formula	space group	case	theory	result
CaLaZnIn	F-43m	Cd substituting for In, 1 in 8	r2SCAN+SOC	density of states within about 0.4 eV of the Fermi level 0.533 states/eV per atom
TlInSe	C2/m	-	TM	density of states within about 0.2 eV of the Fermi level 0.201 states/eV per atom